DFT results

r2SCAN + T-matrix and Boltzmann transport run on wurtzite InN in P63mc, Ti on In's site, charge +1, no free-carrier scattering, 1e20 defects/cm³ (remark: this method missed its lab check on dopants that give free carriers; the defect's scattering is probably a little low) finished: mean phonon-defect scattering rate (0.5 THz) = 0.0098 ns⁻¹, mean phonon-defect scattering rate (1 THz) = 0.17 ns⁻¹, mean phonon-defect scattering rate (1.5 THz) = 0.98 ns⁻¹, mean phonon-defect scattering rate (2 THz) = 3.6 ns⁻¹, mean phonon-defect scattering rate (3 THz) = 30 ns⁻¹, mean phonon-defect scattering rate (4 THz) = 57 ns⁻¹
r2SCAN run on H interstitial (H_i) near the interface, o-HfO2(100) on a-Al2O3, 1.5 Å into the orthorhombic HfO2 from interface 1, bonded to 1 Hf + 1 O at charge +1, bonded to 2 Hf at charge -1, Fermi level at the VBM of orthorhombic HfO2, against H2 molecules (remark: one site in one model; not checked against measurements) finished: formation energy (charge +1) = -2.10 eV, formation energy (charge -1) = 4.26 eV